Computed values

Within r²SCAN+rVV10, Na2HfS3 (space group C2/m) is found to have a theoretical density of 4.35 g/cm³, an E_hull (compound itself excluded from the hull) of -187 meV/atom and an atomization energy per atom of 4.76 eV per atom.
S₂O₃Br₃ (space group C2, monoclinic) was studied in r²SCAN+D4, where its theoretical density equals 2.98 g/cm³ and its E_hull (compound itself excluded from the hull) equals 139 meV/atom.
Within DFT-r2SCAN, YCu3Se3 (space group R-3) is found to have a theoretical density of 6.20 g/cm³, an E_hull (compound itself excluded from the hull) of 17 meV/atom and an atomization energy per atom of 4.21 eV per atom. As measured, YCu3Se3 (trigonal, P-3) has a density of 5.8 g/cm³ (X-ray).
ZnBe2N2 (space group R3m) was studied in DFT-r2SCAN, where its theoretical density equals 4.53 g/cm³, its E_hull (compound itself excluded from the hull) equals 50 meV/atom and its atomization energy per atom equals 4.50 eV per atom.
Within r²SCAN+rVV10, GdGaCl (space group P3̄m1, trigonal) is found to have a theoretical density of 5.96 g/cm³, an E_hull (compound itself excluded from the hull) of 1 meV/atom, an atomization energy per atom of 4.49 eV per atom and a density of states at the Fermi level of 0.08 per eV per atom.
Within DFT-r2SCAN, LiBC (lithium borocarbide) (space group P6₃/mmc, hexagonal) is found to have a theoretical density of 2.17 g/cm³, an E_hull (compound itself excluded from the hull) of -87 meV/atom and an atomization energy per atom of 5.58 eV per atom.
NaPd₈ (space group I4/mmm, tetragonal) was studied in DFT-r2SCAN, where its theoretical density equals 10.61 g/cm³, its E_hull (compound itself excluded from the hull) equals 57 meV/atom, its atomization energy per atom equals 3.77 eV per atom and its density of states at the Fermi level equals 1.27 per eV per atom.
YP5 (space group P21/m) was studied in r²SCAN+rVV10, where its theoretical density equals 3.34 g/cm³, its E_hull (compound itself excluded from the hull) equals -34 meV/atom and its atomization energy per atom equals 4.34 eV per atom.